Crystal, Space group, lab value, Method, Remark, Result
RhTmGe, No. 62, -, r2SCAN, -, average Bader charge of Tm 1.62 e; average Bader charge of Rh -1.08 e; average Bader charge of Ge -0.54 e
MgMn2O4, I41/a, "MgMn2O4 (spinel): Néel temperature 49 K, Curie-Weiss temperature -450 K", r2SCAN+U, -, Néel point 64 K; molecular-field ordering temperature 92 K; θCW -63 K; bandwidth of spin-wave excitations 15 meV; maximum magnon velocity v_max 4.2 km/s; minimum magnon velocity v_min 3.1 km/s
C10H10Cl6OZr, P-1, -, r2SCAN+rVV10, -, absolute value of the nuclear quadrupole coupling constant of oxygen 8.22 MHz; highest nuclear quadrupole resonance frequency of oxygen 2.32 MHz
TaNbMo2, P4/mmm, -, r2SCAN, -, "plasma energy 8.18 eV; rms band velocity at the Fermi level 8.91 ×10⁵ m/s; λ × ρ0 6.79 ×10⁻¹⁶ Ω m²; ωp,min 8.12 eV; maximum plasma frequency 8.29 eV; resistivity–mean free path product along the best axis 6.64 ×10⁻¹⁶ Ω m²"
HfNiPdPt, Pmmm, -, r2SCAN, -, shortest Hf–Pt bond length 2.76 angstrom; shortest Ni–Pd bond length 2.76 angstrom
L12 Cu3Pd, -, -, r2SCAN, -, real part of the dielectric function at 633 nm -11; Im(ε) at 633 nm 17
Pu2Ir5B4, Fmmm, -, r2SCAN, -, net magnetization 0.96 μB per atom
ordered VGa0.25Al0.75, No. 12, -, r2SCAN, -, zz component of the Ga electric-field-gradient tensor in its principal axis system -6.85 ×10²¹ V/m²; Ga-site field-gradient asymmetry parameter 0.24; absolute value of the nuclear quadrupole coupling constant of gallium 28.3 MHz; highest nuclear quadrupole resonance frequency of gallium 14.3 MHz
SnGaCuRhLa, No. 129, -, r2SCAN, -, average Bader charge of La 1.58 e; average Bader charge of Rh -1.17 e; average Bader charge of Cu -0.42 e; average Bader charge of Ga -0.18 e; average Bader charge of Sn 0.20 e
Nd2NiO4, P42/ncm, -, r2SCAN+U shifted to the HSE06 gap, -, refractive index for 589 nm light polarised normal to the c axis 2.14; refractive index along the c axis at 589 nm 2.21
In2TeS4, No. 87, -, r2SCAN+rVV10, -, bulk elastic modulus 27 GPa
AlCuSrSe3, No. 11, -, r2SCAN, -, elastic stiffness C44 34.7 GPa; elastic stiffness C55 34.0 GPa; elastic stiffness C66 33.0 GPa; elastic stiffness C15 -4.7 GPa; elastic stiffness C25 2.2 GPa; elastic stiffness C35 8.3 GPa
CaY4Se5, R-3m, -, r2SCAN, -, Y 4d electron count per atom (filled states) 2.2; Se 4p electron count per atom (filled states) 4.8; band center ε_4p − EF of occupied Se states -5.11 eV
Zr2ScTe4, No. 12, -, r2SCAN+rVV10, -, DOS at the Fermi level (SOC included) 0.46 per eV per atom
TiP-type HfAs, P63/mmc, -, r2SCAN, "metallic, and in good metals electrons carry most of the heat", electron thermal conductivity ke at 300 K (WF law) 20 W/m-K; Pugh's ratio B/G 1.87; longitudinal sound velocity 4.67 km/s; transverse speed of sound 2.61 km/s; vm 2.90 km/s; Debye temperature θD 320 K; lower limit of lattice thermal conductivity 0.75 W/m-K
Al4PdCa, No. 63, -, r2SCAN, -, ε2^inter(0.5 eV) 61; ε2^inter(0.75 eV) 50; ε2^inter(1 eV) 33; ε2^inter(1.25 eV) 32; ε2^inter(1.5 eV) 24; ε2^inter(2 eV) 24
Li4RbCsAs2, No. 25, -, r2SCAN+rVV10, -, shortest Li–As bond length 2.59 angstrom; shortest Rb–Li bond length 3.46 angstrom; shortest Cs–Li bond length 3.47 angstrom
Au6YLa5, No. 71, -, r2SCAN, -, "plasma energy 4.16 eV; rms band velocity at the Fermi level 5.00 ×10⁵ m/s; λ × ρ0 15.5 ×10⁻¹⁶ Ω m²; ωp,min 4.00 eV; maximum plasma frequency 4.35 eV; resistivity–mean free path product along the best axis 13.9 ×10⁻¹⁶ Ω m²"
Rh5Hf6Mg, No. 71, -, r2SCAN, -, zz component of the Mg electric-field-gradient tensor in its principal axis system -0.68 ×10²¹ V/m²; Mg-site field-gradient asymmetry parameter 0.63; absolute value of the nuclear quadrupole coupling constant of magnesium 3.29 MHz; highest nuclear quadrupole resonance frequency of magnesium 0.924 MHz
B2P2N2Br4Cl6, No. 64, -, r2SCAN+rVV10, -, mean B Bader volume 2.8 Å^3; mean P Bader volume 5.2 Å^3; mean N Bader volume 14.5 Å^3; mean Br Bader volume 38.4 Å^3; mean Cl Bader volume 30.9 Å^3
C12H15NO6, P21, -, r2SCAN+rVV10, -, volume 8.9 A^3/atom
AlZnPtSr, No. 160, -, r2SCAN, -, mean Sr Bader volume 21.4 Å^3; mean Pt Bader volume 36.7 Å^3; mean Zn Bader volume 22.0 Å^3; mean Al Bader volume 11.1 Å^3
AlPtMg, No. 189, -, r2SCAN, -, theoretical E_gap with SO coupling 0.00 eV
PuP4O12, P-1, -, r2SCAN, -, volume 13.1 A^3/atom
Pt6Mg5Sc, No. 65, -, r2SCAN, -, DOS at the Fermi level (SOC included) 0.24 per eV per atom; cohesive energy including spin-orbit coupling 4.57 eV/atom
K2AlH4F, P4/mmm, -, r2SCAN, -, average Bader charge of K 0.84 e; average Bader charge of Al 2.44 e; average Bader charge of H -0.79 e; average Bader charge of F -0.96 e
Ga4MnZnS8, No. 5, -, r2SCAN, -, mean Zn Bader volume 13.4 Å^3; mean Mn Bader volume 13.9 Å^3; mean Ga Bader volume 12.5 Å^3; mean S Bader volume 27.8 Å^3
NpSc2Cs3Se6, No. 12, -, r2SCAN+rVV10 shifted to the HSE06 gap, -, theoretical energy difference ΔE (absorption onset minus band gap) 0.14 eV; energy at which direct absorption first reaches 10 per micrometre 2.48 eV; direct-transition absorption coefficient α(589 nm) 5.3 per μm; ideal PCE at 0.5 μm absorber thickness (direct transitions only) 23.8 %
ZnNi4Si, No. 12, -, r2SCAN, -, CIELAB lightness 79; colour parameter a* 1; CIELAB yellow-blue coordinate b* 10; C* 10
Cu(H3PO4)2(H2PO4)2, P-1, -, r2SCAN+rVV10, -, shortest H–O bond length 0.98 angstrom; shortest P–O bond length 1.50 angstrom; shortest Cu–O bond length 1.94 angstrom
SrRhPdBi2, P21/m, -, r2SCAN+rVV10, -, intensity reflection coefficient at 450 nm 40 %; intensity reflection coefficient at 550 nm 48 %; intensity reflection coefficient at 633 nm 54 %; intensity reflection coefficient at 650 nm 56 %
VMn3Ga2C2, P3m1, -, r2SCAN, -, volume 11.5 A^3/atom